Formula, Symmetry, Theory, Remark, Result, experiment
tetragonal NaNb9Se2W4, P4/mmm, r²SCAN, -, V/N 17.7 Å³/atom, -
rhombohedral BiInO3, R3c, PBEsol, -, modulus of rigidity (G) 36 GPa; Young's modulus 96 GPa, -
(110) cubic Ir4TiZn3 surface, Im-3m, r²SCAN, -, r2SCAN-calculated energy of nondissociative adsorption of CH4 -0.12 eV, -
tetragonal BeCu2GeSe4, I-42m, HSE06, -, computed Eg (direct) 0.88 eV; mass density 5.33 g/cm3; signed distance to the hull of all other phases (positive above) 24 meV/atom, -
rhombohedral B4BiIn3O12, R-3c, r²SCAN, -, V/N 11.1 Å³/atom, -
hexagonal NaNbO2, P63/mmc, HSE06, -, computed Eg 2.28 eV, -
HfPt5Sn, P4/mmm, r²SCAN, -, formation energy -0.87 eV atom⁻¹, -
(101) triclinic Al13Li12O26 surface, P1, r²SCAN, may be polar, specific surface energy 1.35 J/m^2, -
rhombohedral C4Sc2Ta2Zr, R-3m, r²SCAN, -, V/N 13.3 Å³/atom, -
monoclinic F6Tl3Y, P21/c, r²SCAN, -, mass density 6.64 g/cm3; crystal binding energy relative to isolated atoms 4.45 eV atom⁻¹, -
monoclinic CdCu2O4Ti, P2/c, HSE06, -, total magnetic moment per atom 0.00 μB per atom, -
orthorhombic B3HfW2, Pnma, r²SCAN, -, total magnetic moment per atom 0.00 μB per atom, -
Mg18Ni8ZnGaSb8Te12, Pm, r²SCAN+rVV10, -, V/N 22.1 Å³/atom, -
Ba2InSb2F, P42/mcm, r²SCAN+rVV10, -, total magnetic moment per atom 0.00 μB per atom, -
orthorhombic Ga2MnPt4, Ibam, r²SCAN, -, formation energy -0.56 eV atom⁻¹, -
rhombohedral As2Mg2Sr3Te2, R-3m, r²SCAN+rVV10, -, incompressibility 44 GPa, -
(211) tetragonal AlRbTe2 surface, I-42d, r²SCAN+rVV10, -, specific surface energy 0.41 J/m^2, -
tetragonal FeIrMg, P4/nmm, r²SCAN, -, V/N 15.1 Å³/atom, -
(121) tetragonal CLa32Te23 surface, I-4, r²SCAN+rVV10, -, specific surface energy 0.93 J/m^2, -
(211) cubic As6Hf4Ru7 surface, Im-3m, r²SCAN, -, vacuum work function 4.12 eV, -
proustite Ag3AsS3, -, r²SCAN+rVV10, -, mass density 5.62 g/cm3; signed distance to the hull of all other phases (positive above) -3 meV/atom; crystal binding energy relative to isolated atoms 3.27 eV atom⁻¹, density = 5.62 g/cm³ (proustite)
(101) tetragonal OPb surface, I41/a, r²SCAN, "on (101), next to O and Pb", DFT-r2SCAN energy of side-by-side H2 dissociation products -0.95 eV, -
trigonal Ca6O9Sc2, P-31m, r²SCAN, -, modulus of rigidity (G) 77 GPa; Young's modulus 189 GPa, -
parakeldyshite (Na2O7Si2Zr), -, HSE06, -, computed Eg 6.51 eV, -